[HSE] MgCuAlTe3 (space group Cm): V/N = 30 Å³ per atom
[HSE] Cs2Lu2Bi2S (space group I4/mmm), +2.4% uniaxial deformation along [100], cell otherwise fixed: computed VBM–CBM gap = 0.0 eV